Q: What does r²SCAN-L give for Mg2RuH6 in Fm-3m, No. 225 (under 3 GPa)?
A: The effective mass of electrons is 0.75 m0.

Q: What does DFT (PBEsol) give for LiNbRhIn in F-43m, No. 216?
A: The effective mass of electrons is 0.30 m0.